Calculated properties

Calculations on LuYAl2O6 (P4/mmm) with r²SCAN (remark: doubtful: it includes the strain energy of another functional's geometry) yield an E_form of -3.46 eV atom⁻¹.
With LDA, we obtain for Mg2TiSn3O10 (Cm) (+2.25% biaxial strain in the (001) plane, other dimensions held) an average in-plane stress (σ_xx + σ_yy)/2 (tensile > 0) of 7.876 GPa.
With PBEsol, we obtain for 2H-GeC (starting from the wurtzite structure) a V/N of 11.9 A^3/atom.
With SCAN, we obtain for Au5Sn intermetallic (R32) (uniaxial [1-100] strain of -3%) a DOS within ~0.2 eV of E_F of 0.266 states/eV per atom.
Calculations on a sheet of tungsten rhenium sulfide WReS4 with PBEsol yield an electron work function of 4.35 eV.
Calculations on GeCr2SiS6 (R3) with r²SCAN+rVV10 (remark: not the ground state) yield a total magnetic moment per atom of 0.60 Bohr magnetons per atom.
With PBEsol, we obtain for PbSnSSe (Pmm2) (remark: doubtful) an E_form of -0.50 eV atom⁻¹.
With SCAN, we obtain for a sheet of ordered WS0.5Se1.5 (in-plane uniaxial ε = +1%, ⊥ shortest lattice translation) (remark: doubtful) an electron affinity (EA) of 3.68 eV.
As measured, SnO2 (rutile, P42/mnm) has a highest zone-centre phonon of 777 cm⁻¹ (single crystal, B2g mode). Calculations on anatase-type SnO2 with LDA (remark: without LO-TO splitting) yield a maximum zone-center phonon frequency (no LO-TO splitting) of 748 cm^-1.
Calculations on the lanthanum ruthenium silicide LaRu3Si2 (P6/mmm) with PBEsol yield a DOS within ~0.2 eV of E_F of 0.929 states/eV per atom.
Calculations on CdHgSSe (R3m) (-1% biaxial strain in the (0001) plane) with PBEsol yield an energy relative to the unstrained structure of 1.685 meV per atom and an average in-plane stress (σ_xx + σ_yy)/2 (tensile > 0) of -0.927 GPa.
Calculations on the gallium aluminum antimonide GaAl2Sb3 (I-4m2) with PBEsol yield a ρ of 4.650 g/cm^3, a mean nearest-neighbour (NN) spacing of 2.662 Å, an a of 4.353 Å, a c of 18.43 Å and an average distance from the Sb site to its 4 nearest neighbors of 2.664 Å.